First-principles data

- O vacancy with extra F near the Ga-terminated GaAs(001)/Al2O3 interface, 0.1 Å into the amorphous Al2O3 from interface 1, the upper cation-terminated (001) face of GaAs against Al2O3: HSE06 (remark: one site in one model; one charge is only metastable; this method missed its lab check) Et − Ev (+1/0), GaAs 1.85 eV
- vacant As site near the boundary between HfO2 and GaAs(110), 3.1 Å into the GaAs from interface 1, the upper (110) face of GaAs against HfO2, at a site bonded to 4 Ga: r2SCAN (remark: one site in one model; the defect moves or rebonds away from this site; the same calculation in HSE06 missed its lab check) Et − Ev (+1/-1), GaAs 0.35 eV